Simulation summary

Task: estimate the RPBE//rev-vdW-DF2 result for CH3CH2O adsorbed on Ir(111) precovered with 1.9 (EtCp) per nm² (1.61 nm² cell) (remark: the same calculation in rev-vdW-DF2 missed its lab check on clean surfaces; the clean surface's cell may differ in width).
Answer: change in adsorption energy from the clean surface (positive if weaker) 0.18 eV

Task: estimate the optB88-vdW//rev-vdW-DF2 result for atomic I adsorbed on Ru(0001) precovered with 0.6 cymene per nm² (1.59 nm² cell, cymene: p-cymene) (remark: the same calculation in rev-vdW-DF2 missed its lab check on clean surfaces; the clean surface's cell may differ in width).
Answer: change in adsorption energy from the clean surface (positive if weaker) 0.10 eV

Q: What does optB88-vdW//rev-vdW-DF2 give for SiH3SiHSiH3 adsorbed on Si-terminated TaSi2(10-12) precovered with 7.9 Br per nm² (1.53 nm² cell) (remark: the same calculation in rev-vdW-DF2 missed its lab check on clean surfaces; the surface itself rearranges; an adsorbed state may be short-lived; an adsorbate has partly split; the layer has a lower arrangement that the search missed; may include a further rebuilding of the surface)?
A: The change in adsorption energy from the clean surface (positive if weaker) is 1.71 eV.

Task: estimate the RPBE//rev-vdW-DF2 result for SiH3 adsorbate on tetragonal MoSi2(112) (Si termination) precovered with C6H6 at 1.8 nm⁻² (slab cell with a surface area of 1.65 nm²) (remark: the same calculation in rev-vdW-DF2 missed its lab check on clean surfaces; an adsorbed state may be short-lived; the clean surface's cell may differ in width).
Answer: change in adsorption energy from the clean surface (positive if weaker) 0.34 eV

Task: estimate the RPBE//rev-vdW-DF2 result for adsorbed MoOCl3 on Mo(110) with preadsorbed CH3 at 7.1 per nm² (slab cell with a surface area of 1.12 nm²) (remark: the same calculation in rev-vdW-DF2 missed its lab check on clean surfaces; the layer rearranges into a higher form than its reference, and a lower one may exist; an adsorbed state may be short-lived; it may split as it lands).
Answer: change in adsorption energy from the clean surface (positive if weaker) 3.16 eV

Q: What does optB88-vdW//rev-vdW-DF2 give for HF on the (111) surface of rhodium precovered with 11.9 fluorine atoms per nm² (slab cell with a surface area of 1.01 nm²) (remark: the same calculation in rev-vdW-DF2 missed its lab check on clean surfaces; an adsorbed state may be short-lived; it binds differently on the clean surface)?
A: The change in adsorption energy from the clean surface (positive if weaker) is -0.45 eV.

Q: What does rev-vdW-DF2 give for SiH3CH3 adsorbed on the Cp-precovered, Co/Si-terminated CoSi(100) surface (1.9 Cp/nm²) (slab cell with a surface area of 1.56 nm²) (remark: this method missed its lab check on clean surfaces; it may split as it lands; the clean surface's cell may differ in width)?
A: The change in adsorption energy from the clean surface (positive if weaker) is 0.00 eV.

Q: What does optB88-vdW//rev-vdW-DF2 give for Ni(dmap)2 adsorbed on Ni/Si-terminated NiSi(111) precovered with 1.3 dmap per nm² (1.54 nm² cell, dmap: 1-dimethylamino-2-propoxide) (remark: the same calculation in rev-vdW-DF2 missed its lab check on clean surfaces; an adsorbed state may be short-lived)?
A: The change in adsorption energy from the clean surface (positive if weaker) is 0.19 eV.

Q: What does rev-vdW-DF2 give for Sc(acac)3 adsorbed on Al/Sc-terminated Al3Sc(111) precovered with 4.9 CH3 per nm² (2.03 nm² cell, acac: acetylacetonate) (remark: this method missed its lab check on clean surfaces; it binds differently on the clean surface)?
A: The change in adsorption energy from the clean surface (positive if weaker) is 1.46 eV.

Q: What does RPBE//rev-vdW-DF2 give for SiH3N(CH3)2 adsorbate on CoSi2(111) (Si termination) precovered with diisopropylacetamidinate at 1.3 nm⁻² (1.49 nm² cell, iPr-amd: N,N'-diisopropylacetamidinate) (remark: the same calculation in rev-vdW-DF2 missed its lab check on clean surfaces; it may split as it lands; the clean surface's cell may differ in width)?
A: The change in adsorption energy from the clean surface (positive if weaker) is 1.72 eV.